Calculated properties

We ran binary-encounter-Bethe (BEB) theory on G0W0 levels//ωB97X-D3(BJ) on gaseous TaO(OMe)3 (name: trimethoxooxotantalum) (remark: not checked against measurements) and found that its total electron ionization (EI) cross-section maximum is 20.5 Å² and its electron energy at the ionization cross section maximum is 84 eV.
We ran DFT-r2SCAN on P on N's site in wurtzite AlN (space group P63mc) (net spin 0 μB at charge +4 and 1 μB at charge +3) (remark: it has rearranged away from the named sites; the same atoms are lower as another defect; an unsure charge correction; one charge would lose its carrier to a band; this method missed its lab check) and found that its transition level ε(+4/+3) measured from the VBM is -0.74 eV and its transition level ε(+4/+3) measured down from the CBM is 5.65 eV.
We ran ωB97M-V/SMD//B3LYP-D4 on the cleavage of the Si–N bond in the silicon nitride model cluster Si(NH₂)(OH)₂-N(SiH₃)₂ by aqueous HF₂⁻ in the presence of NH₄⁺ (associative reaction path, 1 M etchant as a preformed complex, 3 added explicit waters) (remark: this method missed its lab check; the change with temperature is unreliable; probably overstates the barrier, as another protonated group would leave first; ωB97M-V's Si-N barriers are far below those from measured etch rates) and found that its Gibbs free energy barrier at 80 °C (largest rise from the reactants or any preceding minimum) is 34.4 kJ/mol and its log10 of the Eyring rate constant per bond (s⁻¹) at 80 °C and 1 M preassociated etchant is 7.8.
When SF₆ on an initially clean (110) surface of In₀.₅Ga₀.₅As (associative (non-dissociative) adsorption at 0.69 nm⁻²) is calculated with ωB97M-V//r²SCAN+rVV10 (remark: the same calculation in r2SCAN+rVV10 missed its lab check; the alloy is an ordered stand-in; at best metastable, as a reacted form is lower in r2SCAN+rVV10), the adsorption energy E_ads (negative = exothermic) is -0.31 eV.
We ran DFT-r2SCAN on the N-O interstitial pair in Co (space group Fm3̄m) (supercell: 108 sites, separation: 2.54 Å, shared host neighbors: 2, Co neighbors: 6 for N, 6 for O) (remark: not checked against measurements; r2SCAN overstates cobalt's moment) and found that its binding energy (positive for attraction) is 0.165 eV.
When the band of the wag of CH2 bonded to C and Mo (mixed with the rock of CH3 bonded to C; one mode per cell) at the reacting site after the step O-MoCl4* + BEt3 → O-MoEtCl3* + BEt2Cl (earlier: MoCl5 binds at O-H and loses Cl as HCl) on (101) surface of α-cristobalite SiO₂ with 4.9 Q³ silanols/nm² (simulation cell of 1.6 nm²) is calculated with rev-vdW-DF2 (remark: such values missed their lab check in r2SCAN+rVV10; the product may have lower forms), the ω_harm is 1117 cm^-1.
When the gas-phase dissociative ionization e⁻ + Y(EtCp) → Y + EtCp⁺ + 2 e⁻ is calculated with CCSD(T)//ωB97X-D3(BJ) (remark: not checked against measurements; a ground state's spin is unsure; an atom's spin-orbit lowering may be too small), the thermodynamic energy threshold E_thr at 0 K is 12.24 eV.
When Cu at the Ga position in zinc-blende GaSb (space group F4̄3m) (total spin moment of 1 μB in the -1 charge state and 0 μB in the -2 charge state) is calculated with DFT-HSE06 (remark: depends on the cell's size), the transition level ε(-1/-2) measured from the VBM is 0.23 eV and the transition level ε(-1/-2) measured down from the CBM is 0.53 eV.
We ran DFT-HSE06 on a complex of F at the O position and a F interstitial defect in m-ZrO₂ (charge +1, spin 1/2, on the O site with 3 Zr at a mean 2.09 Å, about C1 symmetry, nucleus: F with 1 O at 2.09 Å, 3 Zr at 2.18 to 2.63 Å and 1 F at 2.24 Å, part of the defect, 2.09 Å from the atom with the most spin) (remark: in a test radical the isotropic part was over 25% off the all-electron value) and found that its ¹⁹F principal hyperfine coupling constant (smallest in magnitude) is 16.0 MHz, its ¹⁹F principal hyperfine coupling constant (intermediate in magnitude) is 18.4 MHz, its ¹⁹F principal hyperfine coupling constant (largest in magnitude) is 791 MHz and its core-electron contribution A1c to the ¹⁹F Fermi contact term is -184 MHz.
When Mg/Hf co-substituted wurtzite-type AlN with cation fractions x_Mg = 12.5% and x_Hf = 12.5% and the dopants fully segregated to every second cation plane normal to [0001] (zero stress, Al₃₆Mg₆Hf₆N₄₈ supercell, homogeneous polarization switching via the layered hexagonal phase) is calculated with DFT-r2SCAN (remark: the same calculation in r2SCAN+rVV10 missed its lab check; real films switch at far lower fields), the forward intrinsic coercive field (maximum-slope estimate from the switching path) is 23.7 MV/cm and the intrinsic switching field from the maximum slope of the energy path, backward is 23.2 MV/cm.
When the reactant complex of the gas-phase reaction Ru(C2H5)Cp(CO)2 + Si(OH)2(OSiH3)2 → Ru(OSi(OH)(OSiH3)2)Cp(CO)2 + C2H6 (singlet; second reactant: a molecular model of a geminal silanol; surface modeled: silica) is calculated with ωB97X-D3(BJ), the H-C bond distance (bond that forms during the reaction) is 2.61 Å and the H-C MBO (bond formed on reaction) is 0.00.
When Si on Hf's site with added H near the interface of amorphous HfO2 on amorphous InGaZnO4 (2.6 Å into the amorphous HfO2 from interface 1) is calculated with DFT-r2SCAN (remark: one site in one model; includes a wider rearrangement of the stack; not checked against measurements), the binding energy of H relative to a free H atom (positive if bound), Fermi level at the VBM of amorphous InGaZnO₄ is 4.97 eV.
When a Ga atom (neighbours O at 1.85, 1.85, 1.87, 2.02 and 2.35 Å; nearest metal Ga at 2.76 Å; 4.1 Å from the defect) at an O vacancy with one H 2.1 Å away (charge 0; as H on metal; the missing O was bonded to 3 Ga; the metals nearest to the vacant site are Ga at 1.7 Å, Ga at 2.2 Å, Ga at 2.4 Å, Ga at 3.2 Å and Ga at 3.4 Å) in amorphous indium gallium oxide with an atomic In:Ga ratio of 1:5 is calculated with LAK on r²SCAN geometries (remark: not checked against measurements; a learned potential made the glass; the isotropic part lacks core polarization; this form is never the stable one in HSE06), the ⁶⁹Ga isotropic hyperfine coupling constant is 47.2 MHz, the smallest-magnitude principal value of the ⁶⁹Ga hyperfine tensor is 45.3 MHz, the intermediate-magnitude ⁶⁹Ga A-tensor principal component is 45.6 MHz and the largest-magnitude ⁶⁹Ga A-tensor principal component is 50.5 MHz.
We ran r²SCAN+rVV10//rev-vdW-DF2 on CH3 adsorbed on Si-terminated C54-TiSi2(111) precovered with 5.9 I per nm² (1.36 nm² cell) (remark: the same calculation in rev-vdW-DF2 missed its lab check on clean surfaces; the layer has a lower arrangement that the search missed) and found that its E_ads (negative if bound) is -1.86 eV and its ΔΔE_ads vs. clean surface (positive = weaker binding) is 0.23 eV.
We ran optB88-vdW on rev-vdW-DF2 geometries on an ordered monolayer of the carboxylic acid C13H26O2 (R-COOH → RCOO* + ½ H2, R = dodecyl) on bare Ti(0001) (3.85 molecules per nm², 2 per cell) (remark: not checked against measurements; r2SCAN+rVV10's magnetism here may be an artefact; noisy by about 0.05 eV) and found that its bare-substrate work function is 4.58 eV.
When an In atom (bonded to 5 O; 3.51 Å from the defect) at an O vacancy with one H 2.7 Å away (charge -1; as H on metal; the missing O was bonded to 3 In; the metals nearest to the vacant site are Ga at 1.6 Å, In at 2.1 Å, In at 2.1 Å, In at 2.2 Å and In at 3.9 Å) in a-InGaZnO (In:Ga:Zn = 10:1:1) is calculated with HSE06 on r²SCAN geometries (remark: such values missed their lab check, which had only other elements; a learned potential made the glass; it may ionize in a larger cell; metals trap two of the electrons, and in HSE06 such forms are almost never as stable as charge +1), the ¹¹⁵In nuclear quadrupole coupling constant (C_Q) is 196 MHz.
When a complex of Fe at the Ga position and interstitial N in wurtzite GaN (charge +2, spin 2, about C1 symmetry, nucleus: Ga with 4 N at 1.93 to 1.96 Å, 3.2 Å from the atom with the most spin, mean of 2 alike) is calculated with DFT-HSE06 (remark: may be spin-contaminated; the isotropic part lacks core polarization), the smallest-magnitude principal value of the ⁶⁹Ga hyperfine tensor is 6.30 MHz, the ⁶⁹Ga principal hyperfine coupling constant (second largest in magnitude) is 7.04 MHz and the ⁶⁹Ga principal hyperfine coupling constant (largest in magnitude) is 10.9 MHz.
We ran RPBE on r²SCAN geometries on Bi at the Si position in WSi₂ (space group I4/mmm) (remark: not checked against measurements; may not be converged with the cell's size) and found that its dissolution energy of Bi with elemental bulk Bi and Si as reference states is 4.54 eV.
We ran PBEsol on r²SCAN geometries on Y at the Si position in Pd₂Si (space group P6̄2m) (most stable of the symmetry-inequivalent sites) (remark: not checked against measurements) and found that its dissolution energy of Y with elemental bulk Y and Si as reference states is 0.61 eV.
We ran RPBE + harmonic transition-state theory on rescaled r²SCAN geometries and vibrations on migration of the He interstitial in TaN (space group P6̄2m) (in the (001) plane, where transport is slowest) (remark: not checked against measurements; most of the impurity would be trapped at vacancies, so a measured diffusivity would be lower) and found that its log₁₀[D(100 °C)/(m² s⁻¹)] is -40.0, its log₁₀[D(400 °C)/(m² s⁻¹)] is -25.0, its log₁₀[D(800 °C)/(m² s⁻¹)] is -18.0, its Arrhenius activation energy Ea of diffusion at 400 °C is 2.49 eV and its log10 of the diffusion pre-exponential factor D0 (m²/s) at 400 °C is -6.3.
We ran HSE06 on r²SCAN geometries on chlorine-doped CdTe (F-43m) with a dopant concentration of 4.5×10²⁰ atoms/cm³ (3.12% of the tellurium replaced) (neutral dopants in a periodic supercell, lattice constants fixed at the undoped r2SCAN+rVV10 values, without SOC) (remark: not checked against measurements) and found that its folding-corrected band slope dE/dk at the Fermi surface relative to the undoped band's is 0.96, its spectral weight of the unfolded band at the Fermi surface is 78 %, its Cl character of the band at the Fermi surface is 3.2 % and its pre-doping band weight on the replaced atom at EF is 1.7 %.
When the gas-phase oxidative addition IrCp + H2O → IrHCp(OH) is calculated with PBE0-D3(BJ)//ωB97X-D3(BJ) (remark: the same calculation in ωB97M-V missed its lab check on activation energies; strong spin-orbit coupling is left out), the singlet TS enthalpy relative to isolated reactants (T = 298 K) is -61.4 kJ/mol.
We ran BEEF-vdW on rev-vdW-DF2 geometries on an ordered monolayer of the alkene C10H20 (Ge-H* + R-CH=CH2 → Ge-CH2CH2R*, R = octyl) on Ge(111):H (1 H per topmost Ge) (remark: this kind of calculation missed its lab check) and found that its more stable of the coverages 3.61 and 4.81 by energy per molecule is 3.61 molecules/nm².
We ran DFT-r2SCAN on an O atom (bonded to 2 In and 1 Zn; 2.79 Å from the defect) at an O vacancy (charge +2; the missing O was bonded to 2 In and 2 Zn; nearest metals Zn at 2.3 Å, In at 2.4 Å, In at 2.4 Å, Zn at 2.7 Å and In at 3.8 Å) in amorphous indium zinc oxide with an atomic In:Zn ratio of 5:1 (remark: not checked against measurements; a learned potential made the glass; without the cell's charged background, about 0.2 eV higher per unit of positive charge; with the core hole its sign may differ) and found that its initial-state chemical shift of the O 1s binding energy from its mean in the defect-free film is -0.13 eV and its initial-state oxygen 1s core-electron binding energy minus that of the same atom without the defect is 0.38 eV.
We ran transition-state theory on HSE06//r²SCAN+rVV10 on a single Mo adatom on monolayer h-BN under 1.5% of biaxial tension (remark: the same calculation in r2SCAN+rVV10 missed its lab check on barriers; a barrier under about 0.01 eV isn't resolved; the prefactor is assumed, and may be tenfold off; only a scale, as the barrier is under 3 kT) and found that its hopping rate per path in the easiest direction at 25 °C is 5.3e+12 s⁻¹, its hopping rate per path in the easiest direction at 100 °C is 6.9e+12 s⁻¹, its hopping rate per path in the easiest direction at 250 °C is 1e+13 s⁻¹ and its hopping rate per path in the easiest direction at 400 °C is 1.3e+13 s⁻¹.
When Sb substituted at the Ta position in non-crystalline Ni₅₀Ta₅₀ (averaged over sites) is calculated with DFT-r2SCAN (remark: not checked against measurements; a learned potential made the glass; only 2 sites gave a value; sites were chosen for an easy hop of the host's atom), the defect-pair binding energy with a neighbouring V_Ta (positive: attractive, negative: repulsive) is 0.62 eV and the hopping barrier to a neighbouring vacant Ta site is 0.47 eV.
We ran r²SCAN on HSE06 geometries on Re at the Ga position in monoclinic Ga₂O₃ (charge +1, spin 3/2, on the Ga site with 6 O at a mean 2.00 Å, about Cs symmetry, nucleus: Ga with 4 O at 1.83 to 1.86 Å, 3.39 Å from the atom with the most spin, mean of 2 alike) and found that its nuclear quadrupole coupling constant (NQCC) of gallium-69 is 16.5 MHz and its local spin population from Voronoi analysis is 0.008 electrons.
When the reaction Co(iPr-amd)2* → Co(iPr-amd)* + iPr-amd* on Si-terminated CoSi2(111) precovered with 4.0 I per nm² (1.49 nm² cell, iPr-amd: N,N'-diisopropylacetamidinate) is calculated with harmonic transition-state theory on optB88-vdW//rev-vdW-DF2 (remark: the same calculation in rev-vdW-DF2 missed its lab check on clean surfaces' barriers; a lower path may have been missed; any barrier to entering the layer is left out; may be too fast, as any rise to the separated fragments isn't counted), the log10 γ (reaction probability per gas-phase collision with the surface, no blocking by the layer, 300 °C) is -6.5.
When the etch reaction 1/2 La2O3(s) + 3 HCl(g) + TMEDA(g) → LaCl3(TMEDA)(g) + 1.5 H2O(g) (TMEDA = tetramethylethylenediamine) of bulk crystalline La₂O₃ (space group P-3m1) is calculated with RPBE//r²SCAN+rVV10 (remark: only r2SCAN+rVV10 has a lab check's verdict), the energy of the overall reaction per atom removed is -1.93 eV.
When the surface reaction CH₃F_ads → CH₃_ads + F_ads on tetragonal MoSi₂(110) terminated by both Mo and Si atoms is calculated with optB88-vdW//rev-vdW-DF2 (remark: the same calculation in rev-vdW-DF2 missed its lab check), the activation energy from the adsorbed reactant is 0.83 eV and the saddle-point energy with respect to the gaseous reactant is 0.37 eV.
We ran r²SCAN+rVV10//rev-vdW-DF2 on NH₂NH on EtCp-precovered Rh(111) (1.9 EtCp/nm²) (A = 1.57 nm²) (remark: the same calculation in rev-vdW-DF2 missed its lab check on clean surfaces; the slab's lower magnetic state isn't used) and found that its energy of formation from NH₃(g) and H₂(g) is 1.03 eV.
When InGaZnO₄:Sr (R3m) at a doping concentration of 7.7×10²⁰ cm⁻³ (6.25% of Zn replaced) (layered Ga/Zn ordering, periodically repeated neutral impurities of Cs symmetry, r2SCAN lattice of the pure host crystal, spin-orbit coupling not included) is calculated with TASK on r²SCAN geometries (remark: the same calculation in HSE06 missed its lab check), the theoretical ΔEg on doping (host-like band edges) is 0.082 eV.